First-principles data

HSE06 on r2SCAN geometries gives an In atom (bonded to 6 O; 3.46 Å from the defect) at an O vacancy holding one H (charge -1; as H on metal; the missing O was bonded to 2 In and 1 Ga; nearest metals In at 1.8 Å, Ga at 2.1 Å, In at 2.4 Å, In at 3.5 Å and Ga at 3.5 Å) in InGaZnO₄ (amorphous, quench rate = 270 K/ps) (remark: such values missed their lab check, which had only other elements; a learned potential made the glass; it may ionize in a larger cell; metals trap two of the electrons, and in HSE06 such forms are almost never as stable as charge +1; the sign means little, as η is near 1) a quadrupole coupling C_Q of ¹¹⁵In of -208 MHz.